formula	system	theory	remark	activation barrier from the separately adsorbed reactants [eV]
reaction Rh(acac)(cod)* + O* → Rh(cod)* + CH3C(O)2CHC(CH3)O* on Rh(211)	acac: acetylacetonate, cod: 1,5-cyclooctadiene	rev-vdW-DF2	this method missed its lab check; a lower path, on which other bonds change too, may exist; only an estimate, as no saddle converged	1.73
the reaction Al(CH3)3Br* + ScBr2* → Al(CH3)2Br* + Sc(CH3)Br2* on Al/Sc-terminated Al3Sc(111)	-	optB88-vdW//rev-vdW-DF2	the same calculation in rev-vdW-DF2 missed its lab check; an adsorbate has partly split; the saddle is only one stage's, and another may be higher; DFT didn't follow the whole path	0.17
reaction Co(acac)* + O* → Co* + CH3C(O)2CHC(CH3)O* on Co(0001)	acac: acetylacetonate	optB88-vdW//rev-vdW-DF2	the same calculation in rev-vdW-DF2 missed its lab check; only an estimate, as no saddle converged	1.34
the reaction Ru(dmpd)* + H* → Ru* + Hdmpd* on Ru(0001)	Hdmpd: 2,4-dimethyl-1,3-pentadiene, dmpd: 2,4-dimethylpentadienyl	r2SCAN+rVV10//rev-vdW-DF2	the same calculation in rev-vdW-DF2 missed its lab check; the saddle is only one stage's, and another may be higher; DFT didn't follow the whole path	1.37
reaction Ni(tmeda)Cl2* + SiCl3* → Ni(tmeda)Cl* + SiCl4* on Si-terminated NiSi2(111)	tmeda: tetramethylethylenediamine	r2SCAN+rVV10//rev-vdW-DF2	the same calculation in rev-vdW-DF2 missed its lab check; close to its periodic image, so may depend on the cell's size; the path may rise further; only an estimate, as no saddle converged	0.62
the reaction MoH2Cp2* + O* → MoH2(Cp)* + cyclo[CH(O)CHCHCHCH]* on Mo(110)	-	optB88-vdW//rev-vdW-DF2	the same calculation in rev-vdW-DF2 missed its lab check; a lower minimum lies just before the saddle	0.96
the reaction CHCHCHCHCC* + O* → CCHCHCHCC* + OH* on Cu(111)	-	rev-vdW-DF2	this method missed its lab check	0.85
the reaction TiBr* + H* → Ti* + HBr* on Si-terminated C49-TiSi2(021) (axes a < c < b)	-	RPBE//rev-vdW-DF2	only an estimate, as no saddle converged; the top lies below the separated reactants or products	2.25
the reaction cyclo[CH(O)CH2CH2CHCHCH2CH2CH]* + O* → cyclo[CCH(O)CH2CH2CHCHCH2CH2]* + OH* on Ir(111)	-	optB88-vdW//rev-vdW-DF2	the same calculation in rev-vdW-DF2 missed its lab check	1.04
the reaction MoH* + H* → Mo* + H2* on Si-terminated Mo5Si3(110)	-	rev-vdW-DF2	this method missed its lab check; only an estimate, as no saddle converged; the top lies below the separated reactants or products	1.00
reaction Ir(EtCp)(cod)* + H* → Ir(cod)* + EtCpH* on Si-terminated IrSi(011) (axes b < a < c)	EtCpH: 1-ethylcyclopentadiene, cod: 1,5-cyclooctadiene	RPBE//rev-vdW-DF2	the path may rise further; the barrier may be far too high, as the path may not begin at the reactant's lowest pose; only an estimate, as no saddle converged	1.73
surface reaction TaBr5* + SiH3* ⟶ TaBr4* + SiH3Br* on the Si-terminated TaSi2(10-12) slab	-	RPBE//rev-vdW-DF2	a lower path, on which other bonds change too, may exist; the barrier may be far too high, as the path may not begin at the reactant's lowest pose; only an estimate, as no saddle converged	1.53
reaction Ti(CH3)Cl3* + Al* → Ti(CH3)Cl2* + AlCl* on Al-terminated γ-TiAl(110)	-	optB88-vdW//rev-vdW-DF2	the same calculation in rev-vdW-DF2 missed its lab check	0.24
reaction BCl* + H* → HCl* + B* on W(110)	-	RPBE//rev-vdW-DF2	the path may rise further; only an estimate, as no saddle converged; the top lies below the separated reactants or products	0.36
reaction CuH* + H* → Cu* + H2* on Al-terminated θ-CuAl2(001)	-	RPBE//rev-vdW-DF2	the saddle is only one stage's, and another may be higher; a lower minimum lies just before the saddle; DFT didn't follow the whole path	0.72
elementary step *Ni(tmeda)Cl2 + *AlCl2 → *Ni(tmeda)Cl + *AlCl3 on NiAl(110) (Al/Ni-terminated)	tmeda: tetramethylethylenediamine	rev-vdW-DF2	this method missed its lab check; the saddle is only one stage's, and another may be higher; a lower minimum lies just before the saddle; DFT didn't follow the whole path	0.23